Calculated properties

| crystal | symmetry | functional | calculated band gap [eV] |
|---|---|---|---|
| Ba$_3$P$_{14}$ | P2$_1$/c | HSE | 2.45 |